Calculated properties

Within hybrid DFT (HSE06), Gd-doped polar orthorhombic Hf0.75Zr0.25O2 (Pca2₁) with Gd on 12.5% of cation sites and charge-compensating vacancies on 3.12% of O sites (stress-free, Hf21Zr7Gd4O62 SQS supercell, one configuration) is found to have a mean static dielectric constant at fixed strain of 22.8, a static dielectric tensor component ε11 at fixed strain, with 1 along the long axis a of 19.6, an ε22^S (static) of 23.1 and an εc at fixed strain (static, polar axis) of 25.7.
La_Hf–C_O in HfO2 (Pca2_1, orthorhombic) (charge 0, spin 1/2, on the O site with 4 Hf at a mean 2.18 Å, about C1 symmetry, nucleus: O with 1 C at 1.41 Å and 3 Hf at 2.27 to 2.32 Å, 1.41 Å from the atom with the most spin) was studied in DD-PBE0 on HSE06 geometries (remark: the electron may be partly the host's own), where its a_iso(¹⁷O) equals -13.6 MHz, its anisotropic ¹⁷O hyperfine coupling constant b (A∥ = a + 2b) equals -22.4 MHz, its ¹⁷O CQ equals -7.30 MHz and its net spin within the atom's Voronoi cell equals 0.131 electrons.
Within transition-state theory with Eckart tunneling on ωB97M-V//ωB97X-D3(BJ), the gas-phase abstraction Ti(N(CH3)2)2Cl2 + SiCl3 → Ti(N(CH3)2)2Cl + SiCl4 (remark: not checked against measurements; overstated, as the saddle lies below the reactants) is found to have a log10(k∞/cm³ molecule⁻¹ s⁻¹) at 100 °C of -15.5, a log10(k∞/cm³ molecule⁻¹ s⁻¹) at 200 °C of -15.7, a log10(k∞/cm³ molecule⁻¹ s⁻¹) at 300 °C of -15.8 and a log10(k∞/cm³ molecule⁻¹ s⁻¹) at 400 °C of -15.8.
Interstitial Au in beta-Ga2O3 (C2/m) was studied in DFT (r2SCAN), where its shortest Au–O bond length, q = -1 equals 2.30 Å.
Within HSE06 on r²SCAN geometries, an In atom (bonded to 5 O; 3.13 Å from the defect) at an O vacancy with two H 4.3 Å away (charge 0; as two H on metals; the missing O was bonded to 4 In; the metals nearest to the vacant site are In at 2.2 Å, In at 2.7 Å, In at 2.7 Å, In at 2.9 Å and Zn at 3.0 Å) in amorphous In-Zn mixed oxide with a molar In-to-Zn ratio of 1:2 (remark: such values missed their lab check, which had only other elements; a learned potential made the glass; includes a lasting rearrangement of the glass) is found to have a ¹¹⁵In C_Q of -332 MHz.
Within a mean-field microkinetic model on RPBE//rev-vdW-DF2 (worse than guessing on published processes), Mo growth on Mo(321) by thermal ALD, half-cycle A: Mo(C6H6)2, half-cycle B: O3 (doses: 10 Pa for 2 s then 100 Pa for 10 s, with 5 s purges) (remark: this model missed its lab check; the growth of metal is probably false, as such processes give oxides; every site acts as a step edge in the model; the precursor already loosens a ligand as it lands; the model has no sink for the precursor's carbon, so any that stays limits growth; saturation is unsure, as dense layers rebuild the surface; self-limited growth; the outcome rests on a by-product's vapour pressure, which is very unsure) is found to have a net Mo growth per cycle at 300 °C of 3.2 atoms/nm².
Within RPBE//r²SCAN+rVV10, the reaction Si(OiPr)2* + iPrOH(g) → Si(OiPr)3* + H* (on O) at a top Si atom (originally bonded to 4 O) on amorphous SiO2 with 1.4 free OH per nm² (1.45 nm² cell) (remark: not checked against measurements; a state may be metastable; another Si also takes a fifth neighbour, which the equation doesn't show; one patch of a glass that a learned potential made; the site is in a strained three-membered ring; the surface is metastable, as it has a lower form) is found to have a ligand uptake energy (negative = exothermic) of -0.06 eV.
Within RPBE on rescaled rev-vdW-DF2 geometries, outdiffusion of atomic fluorine at the cobalt/silicon-terminated CoSi2(110) surface (1.2 F nm⁻², initial state: lowest-energy site 2.15–4.3 Å deep, final state: lowest-energy site ≤ 2.15 Å deep) (remark: not checked against measurements; not the effective barrier, as the route passes a lower minimum that would trap the atom) is found to have an energy of the saddle point relative to the starting site, without zero-point energy of 0.65 eV.
the gas-phase ligand exchange HfH3F + SiH4 → HfH4 + SiH3F was studied in transition-state theory with Eckart tunneling on r²SCAN-D4//ωB97X-D3(BJ) (remark: not checked against measurements), where its log10(k∞/cm³ molecule⁻¹ s⁻¹) at 100 °C equals -28.7, its log10(k∞/cm³ molecule⁻¹ s⁻¹) at 200 °C equals -24.6, its log10(k∞/cm³ molecule⁻¹ s⁻¹) at 300 °C equals -22.1 and its log10(k∞/cm³ molecule⁻¹ s⁻¹) at 400 °C equals -20.4.
Zr_Al–Zr_Al in wurtzite AlN (charge +1, spin 1/2, about Cs symmetry, nucleus: Al with 4 N at 1.88 to 1.89 Å, 3.19 Å from the atom with the most spin, mean of 2 alike) was studied in hybrid DFT (HSE06) (remark: the isotropic part lacks core polarization), where its principal ²⁷Al hyperfine coupling of smallest magnitude equals 10.5 MHz, its principal ²⁷Al hyperfine coupling of second-largest magnitude equals 10.7 MHz and its aluminum-27 A-tensor principal value with the largest magnitude equals 12.6 MHz.
An O vacancy (charge +2) in amorphous 2:1:1 indium-gallium-zinc oxide was studied in DFT (r2SCAN) (remark: not checked against measurements; a learned potential made the glass; without the cell's charged background, about 0.2 eV higher per unit of positive charge; with the core hole its sign may differ; some sites aren't minima in HSE06; some sites include a lasting rearrangement of the glass), where its mean of 34 per-site averages of the initial-state O 1s XPS binding energy shift for oxygen within 4 Å of the defect, with respect to the same atoms in its absence equals 0.17 eV, its initial-state O 1s binding energy shift (averaged over O atoms within 4 Å of the defect, relative to the same atoms in the defect-free structure, minimum of 34 sites) equals -0.26 eV and its initial-state O 1s ⟨EB(with defect) − EB(without defect)⟩ over the same O atoms within 4 Å of the defect (maximum of 34 sites) equals 0.47 eV.
A Si atom (bonded to 4 O at 1.59 to 1.69 Å; 2.5 Å from the defect's centre; 0.9 Å into the amorphous SiO2 from the SiO2/Hf0.5Zr0.5O2 interface nearest the channel's lower face) at interstitial H (charge -1; 1.6 Å into the amorphous Hf0.5Zr0.5O2 from the SiO2/Hf0.5Zr0.5O2 interface nearest the channel's lower face) in a stack of Hf0.5Zr0.5O2/SiO2 (IL)/Si(001) was studied in PBEsol ΔSCF on HSE06 geometries (remark: atoms' shifts narrowly missed their lab check; one small model of the interface; includes a wider rearrangement of the stack; the frozen core made Si's shifts 12% too large in test molecules; includes this model's interface dipole), where its Si 2p BE shift (zero at the mean line inside defect-free Si) equals 3.41 eV, its initial-state term of the Si 2p XPS chemical shift, measured from the mean peak position within the Si layer of the defect-free model equals 1.57 eV and its contribution of final-state effects to ΔEB(Si 2p), measured from the mean EB inside the Si without the defect equals 1.84 eV.
The reaction Fe(hfac)* + Cl* + Hhfac(g) → Fe(hfac)2* + HCl(g) at a top Fe atom (originally bonded to 5 Cl) on FeCl2(10-14) facet (periodic surface cell, 1.50 nm² in area) was studied in r²SCAN+rVV10 (remark: not checked against measurements), where its ligand uptake energy (negative = exothermic) equals 0.04 eV.
interstitial H near the interface of Al2O3 on Ge(001) (2.2 Å into the Ge from interface 2, the lower (001) face of Ge against Al2O3, bonded to 1 O at charge +1, bonded to 1 Ge at charge -1) was studied in DFT (r2SCAN) (remark: one site in one model; one charge is only metastable; its depth differs with its charge; the same calculation in HSE06 missed its lab check), where its ε(+1/0) − E_VBM, Ge equals 1.23 eV and its ε(+1/-1) − E_VBM, Ge equals 0.69 eV.
Within LAK with a full core hole on r²SCAN geometries, an O atom (neighbours Ga at 1.86 Å (which has 4 O), Ga at 1.87 Å (4 O), In at 2.17 Å (5 O); 2.55 Å from the defect) at an O vacancy (charge +2; the missing O was bonded to 3 In and 1 Ga; nearest metals In at 2.0 Å, In at 2.2 Å, Ga at 2.4 Å, In at 2.8 Å and Zn at 3.6 Å) in amorphous InGaZnO4 with a low mass density of 4.75 g cm⁻³ (remark: such values missed their lab check; a learned potential made the glass; includes a lasting rearrangement of the glass) is found to have a shift in the O K-edge absorption threshold with respect to the same atom without the defect of -0.44 eV and a change in oxygen K-edge X-ray absorption centroid energy from that of the same atom without the defect of -0.56 eV.
Si–Si bond scission in SiF3-SiH3 (Si cluster model) by aqueous F⁻ in the presence of NH4⁺ (explicit solvation by 3 extra waters, 1 molar etchant in preassociated form, associative channel) was studied in ωB97M-V/SMD//B3LYP-D4 (remark: this method missed its lab check; in ωB97M-V/SMD it lies below a neighboring minimum, so is no barrier from that side), where its Gibbs free energy change at 25 °C from the separated reactants to transition state 4 (in which 2 H transfers occur) equals 35.7 kJ mol⁻¹.
Within transition-state theory on HSE06-D3(BJ)//r²SCAN+rVV10, the etch step (*Ge)(*GeH)2Ge(CH3) + HCl(g) → (*Ge)(*GeH)GeCl(CH3) + *GeH2 (HCl breaking the Ge-Ge chain bond) on H-covered Ge(110) with one adatom bound to each topmost Ge (simulation box with 1.36 nm² in-plane area) (remark: r2SCAN+rVV10 missed its lab check on barriers; a lower path may exist) is found to have a log10 of the reaction rate per free site in s⁻¹ from the gas phase at 1 Torr and 25 °C of -25.8, a log10 of the reaction rate per free site in s⁻¹ from the gas phase at 1 Torr and 250 °C of -13.2, a log10 of the reaction rate per free site in s⁻¹ from the gas phase at 1 Torr and 600 °C of -6.3, a log10 of the rate constant in s⁻¹ for reaction from the adsorbed state at 25 °C of -19.5 and a log10 of the rate constant in s⁻¹ for reaction from the adsorbed state at 250 °C of -5.9.
Within RPBE//rev-vdW-DF2, the reaction SiHN(C(CH3)(NCH3))(CH3)* → Me-amd* + SiH* on Co(0001) (Me-amd: N,N'-dimethylacetamidinate) (remark: not checked against measurements) is found to have a ΔE of reaction with adsorbates at infinite separation of -0.02 eV.
Within DD-PBE0 on HSE06 geometries, Mg_In–Ga_In in cubic In2O3 (charge 0, spin 1/2, on the In site with 6 O at a mean 2.18 Å and the In site with 6 O at a mean 2.19 Å, about C1 symmetry, nucleus: In with 6 O at 2.13 to 2.29 Å, 4.7 Å from the atom with the most spin) (remark: a lower, rearranged state exists; the isotropic part lacks core polarization) is found to have a Fermi contact hyperfine parameter a of ¹¹⁵In of -63.1 MHz and an axial component of the ¹¹⁵In hyperfine tensor, (A∥ − a_iso)/2 of 2.72 MHz.
Within hybrid DFT (HSE06), W replacing Ga near the interface of an amorphous Al2O3 layer on amorphous InGa3Zn2O8 (depth in a-InGa3Zn2O8 = 6.4 Å, relative to interface 1) (remark: one site in one model; shallow levels aren't counted; includes a wider rearrangement of the stack) is found to have a thermodynamically stable charge state with EF at the valence band maximum of amorphous InGa3Zn2O8 of 3 e and an equilibrium defect charge in the n-type limit, EF = EC of amorphous InGa3Zn2O8 of 2 e.
A V_Ti center in anatase (TiO2) (spin-polarized, total moment 1 μB at charge state -1 and 0 μB at charge state -2, not the lowest-energy structure but a metastable one at charge state -2) was studied in HISS (remark: one charge is never the lowest (negative U); the host also self-traps holes; such barriers missed their lab check, and real ones can be far lower), where its Marcus hole-capture barrier, q = -2 equals 0.22 eV.
Randomly distributed substitutional W on Zr sites in ZrN (Fm-3m, cubic) (Zr-site fraction 24%, overall site fraction 12.0/100) was studied in r²SCAN on PBEsol geometries, where its DOS at EF equals 0.29 states/(eV atom).
the reaction AlH2(hfac)* → AlH(hfac)* + H* on Al/Cu-terminated η2-CuAl(001) (axes b < c < a) (hfac: hexafluoroacetylacetonate) was studied in r²SCAN+rVV10//rev-vdW-DF2 (remark: the same calculation in rev-vdW-DF2 missed its lab check), where its energy barrier for the surface reaction from the adsorbed initial state equals 0.78 eV and its transition-state energy relative to the gas-phase reactant equals -2.90 eV.
Within r²SCAN-D4//ωB97X-D3(BJ), the gas-phase oxidative addition Ru(Me-amd)2(CO) + Si2H6 → Ru(Me-amd)2(SiH3)2(CO) (Me-amd: N,N'-dimethylacetamidinate) (remark: the same calculation in ωB97M-V missed its lab check on activation energies) is found to have a Δ‡H at 298 K (singlet PES, referenced to separated reactants) of -15.6 kJ mol⁻¹.
Ge_Y–Ca_Y in cubic Y2O3 (charge +2, spin 1, on the Y site with 6 O at a mean 2.28 Å and the Y site with 6 O at a mean 2.28 Å, about C1 symmetry, nucleus: Ge with 4 O at 1.78 to 1.80 Å, part of the defect, 2.91 Å from the atom with the most spin) was studied in PBEsol on HSE06 geometries (remark: the isotropic part lacks core polarization), where its isotropic ⁷³Ge hyperfine constant equals 2.02 MHz and its ⁷³Ge dipolar hyperfine constant T (A∥ = a_iso + 2T) equals -0.05 MHz.
a single Ta adatom at a B step (with a triangular microfacet) of Hf(0001) was studied in DFT (PBEsol) (remark: the same calculation in r2SCAN+rVV10 missed its lab check on metal adatoms; one such structure, met by chance), where its adsorption energy from the free atom, once it has entered or rearranged the surface equals -8.122 eV.
Within r²SCAN+rVV10, one Ne atom in Al3O3N in non-crystalline form (solute at rest in its lowest-energy site in one amorphous cell, centred 2.2 Å from the nearest atom of the solute-free host, minimum solute–host separation r(Ne–O) = 2.36 Å) (remark: a learned potential made the glass) is found to have a net Bader charge of the neon atom of -0.06 e, a largest single-atom displacement of the glass network of 0.22 Å and a glass-network distortion energy ΔE_dist of 0.14 eV.
an H interstitial near the Al2SiO5/GaN(0001) interface (in a-Al2SiO5, 5.0 Å from interface 1 with the Ga face (0001) of GaN, relaxed with 1 O bond(s) at charge +1 and 1 Si bond(s) at charge -1) was studied in HISS (remark: one site in one model; the H stays a proton, with its electrons on the stack's own atoms; the same calculation in HSE06 missed its lab check), where its effective correlation energy U (negative for negative-U behavior), charge state 0 equals -4.50 eV.
Within TASK on r²SCAN+rVV10 geometries, a shorted capacitor of tetragonal (P4mm) PbZr0.5Ti0.5O3 (001) between Ru(0001) electrodes (11 cation planes thick, ending in PbO, ordered alloy, hcp Ru strained to fit the film, single domain) (remark: the same calculation in r2SCAN+rVV10 missed its lab check; an interface reacted; includes any change in the interface's bonding) is found to have an n-type Schottky barrier for P away from the electrode relative to P toward it of -0.71 eV.
Within DFT (r2SCAN), a Ga atom (bonded to 4 O at 1.83 to 1.92 Å) in amorphous In-Ga mixed oxide with a molar In-to-Ga ratio of 1:2 (quenched sample no. 4, free of defects) (remark: such values missed their lab check; a learned potential made the glass) is found to have a quadrupole interaction constant C_Q of the ⁷¹Ga nucleus of -17.7 MHz and a quadrupolar asymmetry parameter ηQ of 0.25.
the gas-phase Rh(C2H4)2(acac) + PH3 oxidative addition yielding RhH(C2H4)2(acac)(PH2) (acac: acetylacetonate) was studied in PW6B95-D3(BJ)//ωB97X-D3(BJ) (remark: the same calculation in ωB97M-V missed its lab check on activation energies), where its Δ‡H at 298 K (singlet PES, referenced to separated reactants) equals 59.3 kJ mol⁻¹.
Within LAK on r²SCAN geometries, an In atom (neighbours O at 2.12, 2.14, 2.17, 2.23, 2.23 and 2.43 Å; nearest metal Ga at 3.13 Å; 4.7 Å from the defect) at an O vacancy (charge +1; the missing O was bonded to 2 In and 1 Ga; nearest metals Ga at 1.8 Å, In at 2.1 Å, In at 2.3 Å, In at 3.2 Å and Ga at 3.3 Å) in amorphous In-Ga mixed oxide with a molar In-to-Ga ratio of 2:1 (remark: a learned potential made the glass; the structure isn't a minimum in HSE06; it may ionize in a larger cell; this form is never the stable one in HSE06) is found to have an atomic s spin population ρs in the PAW sphere of 0.005 electrons, a p spin population ρp inside the atom's PAW sphere of 0.001 electrons and a local d spin magnetization in the PAW sphere of 0.000 electrons.